DFT results

transition-state theory on ωB97M-V//r2SCAN+rVV10 run on a-HfO₂ with an OH site density of 6.7 sites/nm², trimethylindium adsorbed on a full inhibitor layer of aniline (bound by aniline + OH* → C6H6N* + H2O; 4.2 per nm²), less one molecule per cell,, lateral cell area 1.19 nm², under 10 Pa of gas (remark: not checked against measurements; one patch of a glass that a learned potential made; with estimated vibrations) finished: log10 of the equilibrium fractional coverage by the intact molecule, ignoring reactions (250 °C) = -4.7
transition-state theory on r2SCAN+rVV10 run on bare TiN(100) surface, reaction [C3H5O]* + Ru(tmm)(CO)3 → [C3H5O]Ru(tmm)(CO)2* + CO (Ru(tmm)(CO)3 = tricarbonyl(trimethylenemethane)ruthenium) at a full inhibitor layer of acetone (bound by acetone → C3H5O* + ½ H2; 3.4 per nm²), less one molecule per cell,, lateral cell area 1.78 nm², under 10 Pa of gas (remark: not checked against measurements; with estimated vibrations) finished: Arrhenius activation energy of the reaction from the adsorbed state (250 °C) = 1.51 eV, log10 of the prefactor of the reaction from the adsorbed state in s⁻¹ (250 °C) = 13.1, log10 of the rate constant of the reaction from the adsorbed state in s⁻¹ (250 °C) = -1.4, log10 of the reverse rate constant in s⁻¹ (250 °C) = 8.4, Arrhenius activation energy of desorption of the gaseous product (250 °C) = 0.35 eV, log10 of the prefactor of desorption of the gaseous product in s⁻¹ (250 °C) = 16.1
transition-state theory on optB88-vdW//r2SCAN+rVV10 run on bare Ru(0001), reaction Ru(tmm)(CO)3 → Ru(tmm)(CO)2* + CO* (Ru(tmm)(CO)3 = tricarbonyl(trimethylenemethane)ruthenium) at a full inhibitor layer of p-toluidine (bound by toluidine → C7H8N* + ½ H2; 1.9 per nm²), 1.57 nm² cell, gas at 10 Pa (remark: not checked against measurements; from a constrained structure, not a true saddle; the inhibitors move aside, over an unknown barrier; the top may be a constrained point on the way into the layer; with estimated vibrations) finished: log10 of the net rate per site in s⁻¹, ignoring competing reactions (150 °C) = -6.3, log10 of the net rate per site in s⁻¹, ignoring competing reactions (250 °C) = -5.4, log10 of the net rate per site in s⁻¹, ignoring competing reactions (350 °C) = -4.8
transition-state theory on HSE06-D3(BJ)//r2SCAN+rVV10 run on amorphous SiO₂ after drying, with exposed, strained Si and a free OH coverage of 1.4 per nm², tetrakis(dimethylamido)hafnium adsorbed on a full inhibitor layer of aniline (bound by aniline → C6H6N* + H*; 1.4 per nm²), simulation cell cross-section 1.45 nm² (remark: not checked against measurements; one patch of a glass that a learned potential made; the slab has a lower form; with estimated vibrations) finished: Arrhenius activation energy of molecular desorption (250 °C) = 1.72 eV, log10 of the rate constant of molecular desorption in s⁻¹ (150 °C) = 1.7, log10 of the rate constant of molecular desorption in s⁻¹ (250 °C) = 5.7, log10 of the rate constant of molecular desorption in s⁻¹ (350 °C) = 8.3
transition-state theory on r2SCAN+rVV10 run on bare (110) face of tungsten, reaction W(CO)6 → W(CO)5* + CO* at a full inhibitor layer of butanethiol (bound by BuSH → C4H9S* + ½ H2; 6.1 per nm²), less one molecule per cell,, lateral cell area 1.48 nm², under 10 Pa of gas (remark: not checked against measurements; a structure isn't fully relaxed; an upper limit; from a constrained structure, not a true saddle; the reference layer relaxed to a lower form; the top may be a constrained point on the way into the layer; the true top may be higher; with estimated vibrations) finished: log10 of the prefactor of the reaction from the adsorbed state in s⁻¹ (250 °C) = 12.1, log10 of the rate constant of the reaction from the adsorbed state in s⁻¹ (250 °C) = -12.3